Simulation summary

[hybrid DFT (HSE06)] Pt5Au intermetallic in P4/mmm, No. 123, ε_biax = +2.4% in the (001) plane, all other strains zero: theoretical band gap = 0.00 eV
[DFT (PBEsol)] MgZn2S2Se in I-4m2: volume per atom = 21.4 Å^3/atom
[DFT (r2SCAN)] Mg2SnGeO6 in R3: hole effective mass (harmonic mean over directions) = 1.875 m₀, highest phonon frequency at q = 0 for the cell used in the calculation = 672.0 1/cm, energy of mixing ΔE_mix (reference states: MgGeO3 and MgSnO3, both in space group R-3) = 12.21 meV/atom
[PET-MAD-S 1.6 (machine-learned potential)] Pb3Se4 in Pbam: E_form = -0.46 eV atom⁻¹